Calculated properties

DFT-r2SCAN gives HfTa3Ni2 (P6/mmm) an enthalpy of formation of 0.2 eV/atom.

DFT-r2SCAN gives Ti8Ga4N (P63/mmc) an enthalpy of formation of -0.5 eV/atom.

DFT-r2SCAN gives Ta2WZn (No. 225) an enthalpy of formation of 0.1 eV/atom.

DFT-r2SCAN gives PbYTaO6 (No. 14) an enthalpy of formation of -2.7 eV/atom.

DFT-r2SCAN gives β-ZrSi an enthalpy of formation of -1.0 eV/atom. As measured, ZrSi (phase not stated) has a formation enthalpy of -149.5 kJ/mol.

DFT-r2SCAN predicts that Ti2ReCo (No. 225) has an enthalpy of formation of -0.4 eV/atom.

DFT-PBEsol predicts that Ca2MgTeO6 (No. 14) has an enthalpy of formation of -2.4 eV/atom.

DFT-r2SCAN gives ZrGe3 (No. 63) an enthalpy of formation of -0.4 eV/atom.